We ran r2SCAN on an O atom (bonded to 1 In, 1 Ga and 2 Zn; 3.08 Å from the defect) at an O vacancy (charge +2; the missing O was bonded to 2 In and 2 Zn; nearest metals Zn at 2.0 Å, In at 2.2 Å, In at 2.5 Å, Zn at 2.6 Å and Ga at 3.1 Å) in amorphous InGaZnO4 (remark: not checked against measurements; a learned potential made the glass; includes a lasting rearrangement of the glass; without the cell's charged background, about 0.2 eV higher per unit of positive charge; with the core hole its sign may differ) and found that its O 1s BE shift (initial state only) vs. mean O BE of the defect-free film is 1.02 eV and its initial-state contribution to the O 1s binding energy shift, referenced to the same atom with no defect present is 0.23 eV. We ran r2SCAN on an O atom (bonded to 2 In and 2 Zn; to 1 In and 3 Zn without the defect; 2.83 Å from the defect) at interstitial H (charge -1; as a hydroxyl; nearest metals Zn at 2.3 Å, Zn at 2.4 Å, Zn at 2.5 Å, In at 2.5 Å and Zn at 2.7 Å) in amorphous In-Ga-Zn-O (In:Ga:Zn = 2:1:3) (remark: not checked against measurements; a learned potential made the glass; it may ionize in a larger cell; metals trap two of the electrons, and in HSE06 such forms are almost never as stable as charge +1; includes a lasting rearrangement of the glass; without the cell's charged background, about 0.2 eV higher per unit of positive charge; with the core hole its sign may differ) and found that its O 1s BE shift (initial state only) vs. mean O BE of the defect-free film is -0.51 eV and its initial-state contribution to the O 1s binding energy shift, referenced to the same atom with no defect present is 0.50 eV. When an O atom (bonded to 1 Ga and 3 Zn; 3.34 Å from the defect) at an O vacancy (charge 0; the missing O was bonded to 3 Ga; nearest metals Ga at 1.5 Å, Ga at 1.7 Å, Ga at 2.3 Å, Ga at 3.1 Å and Zn at 3.1 Å) in amorphous In-Ga-Zn-O (In:Ga:Zn = 1:4:1) is calculated with r2SCAN (remark: not checked against measurements; a learned potential made the glass; with the core hole its sign may differ), the O 1s BE shift (initial state only) vs. mean O BE of the defect-free film is -0.06 eV and the initial-state contribution to the O 1s binding energy shift, referenced to the same atom with no defect present is -0.10 eV. We ran r2SCAN on an O atom (bonded to 2 Ga and 1 Zn; 3.53 Å from the defect) at interstitial H (charge -1; as a hydroxyl; nearest metals Zn at 2.4 Å, In at 2.7 Å, In at 2.8 Å, Ga at 2.8 Å and Ga at 3.0 Å) in amorphous In-Ga-Zn-O (In:Ga:Zn = 1:3:2) (remark: not checked against measurements; a learned potential made the glass; it may ionize in a larger cell; metals trap two of the electrons, and in HSE06 such forms are almost never as stable as charge +1; without the cell's charged background, about 0.2 eV higher per unit of positive charge; with the core hole its sign may differ) and found that its O 1s BE shift (initial state only) vs. mean O BE of the defect-free film is -0.39 eV and its initial-state contribution to the O 1s binding energy shift, referenced to the same atom with no defect present is -0.06 eV. We ran r2SCAN on an O atom (bonded to 1 Ga and 3 Zn; 3.46 Å from the defect) at interstitial H (charge -1; as a hydroxyl; nearest metals Ga at 2.3 Å, Zn at 2.3 Å, Zn at 2.4 Å, Zn at 2.6 Å and Zn at 2.7 Å) in a-GaZnO (Ga:Zn = 1:2) (remark: not checked against measurements; a learned potential made the glass; metals trap two of the electrons, and in HSE06 such forms are almost never as stable as charge +1; includes a lasting rearrangement of the glass; without the cell's charged background, about 0.2 eV higher per unit of positive charge; with the core hole its sign may differ) and found that its O 1s BE shift (initial state only) vs. mean O BE of the defect-free film is -0.35 eV and its initial-state contribution to the O 1s binding energy shift, referenced to the same atom with no defect present is -0.21 eV. When an O atom (bonded to 2 In, 1 Ga and 1 Zn; 3.42 Å from the defect) at an O vacancy holding one H (charge +1; as H on metal; the missing O was bonded to 2 In and 2 Zn; nearest metals Zn at 1.8 Å, In at 2.2 Å, Zn at 2.6 Å, In at 3.1 Å and Ga at 3.1 Å) in amorphous In-Ga-Zn oxide (In:Ga:Zn = 3:1:1) is calculated with r2SCAN (remark: not checked against measurements; a learned potential made the glass; without the cell's charged background, about 0.2 eV higher per unit of positive charge; with the core hole its sign may differ), the O 1s BE shift (initial state only) vs. mean O BE of the defect-free film is 0.27 eV and the initial-state contribution to the O 1s binding energy shift, referenced to the same atom with no defect present is 0.07 eV. We ran r2SCAN on an O atom (neighbours Ga at 1.88 Å (which has 4 O), Zn at 1.96 Å (4 O), In at 2.09 Å (4 O)) in amorphous In-Ga-Zn oxide (In:Ga:Zn = 2:1:1) (defect-free, quenched sample 5) (remark: not checked against measurements; a learned potential made the glass) and found that its O 1s BE shift (initial state only) vs. mean O BE of the defect-free film is 0.28 eV. We ran r2SCAN on an O atom (bonded to 1 In, 1 Ga and 1 Zn; to 2 In, 1 Ga and 1 Zn without the defect; 3.02 Å from the defect) at an O vacancy (charge +2; the missing O was bonded to 3 Ga; nearest metals Ga at 2.5 Å, Ga at 2.7 Å, Ga at 3.3 Å, Zn at 3.3 Å and Zn at 3.4 Å) in amorphous In-Ga-Zn oxide (In:Ga:Zn = 1:2:1) (remark: not checked against measurements; a learned potential made the glass; includes a lasting rearrangement of the glass; without the cell's charged background, about 0.2 eV higher per unit of positive charge; with the core hole its sign may differ) and found that its O 1s BE shift (initial state only) vs. mean O BE of the defect-free film is 0.61 eV and its initial-state contribution to the O 1s binding energy shift, referenced to the same atom with no defect present is 0.20 eV. We ran r2SCAN on an O atom (bonded to 4 Zn; 3.03 Å from the defect) at interstitial H (charge -1; as a hydroxyl; nearest metals Zn at 2.2 Å, Zn at 2.4 Å, Zn at 2.4 Å, In at 2.6 Å and Zn at 2.7 Å) in amorphous In-Zn oxide (In:Zn = 1:3) (remark: not checked against measurements; a learned potential made the glass; it may ionize in a larger cell; metals trap two of the electrons, and in HSE06 such forms are almost never as stable as charge +1; includes a lasting rearrangement of the glass; without the cell's charged background, about 0.2 eV higher per unit of positive charge; with the core hole its sign may differ) and found that its O 1s BE shift (initial state only) vs. mean O BE of the defect-free film is 0.21 eV and its initial-state contribution to the O 1s binding energy shift, referenced to the same atom with no defect present is 0.41 eV. When an O atom (bonded to 2 Ga and 1 Zn; 3.85 Å from the defect) at an O vacancy holding two H (charge +2; as one H on metal and a hydroxyl; the missing O was bonded to 3 Ga; nearest metals Ga at 1.6 Å, Ga at 2.0 Å, Ga at 2.3 Å, Zn at 3.1 Å and Ga at 3.2 Å) in amorphous Ga-Zn oxide (Ga:Zn = 2:1) is calculated with r2SCAN (remark: not checked against measurements; a learned potential made the glass; without the cell's charged background, about 0.2 eV higher per unit of positive charge; with the core hole its sign may differ), the O 1s BE shift (initial state only) vs. mean O BE of the defect-free film is 0.04 eV and the initial-state contribution to the O 1s binding energy shift, referenced to the same atom with no defect present is 0.20 eV. We ran r2SCAN on an O atom (bonded to 1 In, 1 Ga and 1 Zn; 3.32 Å from the defect) at an O vacancy (charge 0; the missing O was bonded to 3 In and 1 Zn; nearest metals In at 1.9 Å, In at 2.2 Å, Zn at 2.3 Å, In at 2.3 Å and Zn at 3.2 Å) in amorphous In-Ga-Zn-O (In:Ga:Zn = 4:2:3) (remark: not checked against measurements; a learned potential made the glass; it may ionize in a larger cell; with the core hole its sign may differ) and found that its O 1s BE shift (initial state only) vs. mean O BE of the defect-free film is -0.46 eV and its initial-state contribution to the O 1s binding energy shift, referenced to the same atom with no defect present is -0.11 eV. When an O atom (bonded to 1 In and 3 Zn; 3.55 Å from the defect) at interstitial H (charge +1; as a hydroxyl; nearest metals Zn at 2.4 Å, In at 2.7 Å, In at 2.7 Å, Zn at 2.8 Å and In at 2.9 Å) in a-InZnO (In:Zn = 2:1) is calculated with r2SCAN (remark: not checked against measurements; a learned potential made the glass; includes a lasting rearrangement of the glass; without the cell's charged background, about 0.2 eV higher per unit of positive charge; with the core hole its sign may differ), the O 1s BE shift (initial state only) vs. mean O BE of the defect-free film is 0.20 eV and the initial-state contribution to the O 1s binding energy shift, referenced to the same atom with no defect present is -0.04 eV.